Simulation summary

tetragonal Fe$_4$Co$_2$PdNi (No. 99), at 4 gigapascals by MACE-MPA-0 (machine-learned potential) (remark: doubtful: it relaxed to a cell whose proportions differ from the given one's by over 8%) -> mean atomic volume 12.0 Å^3/atom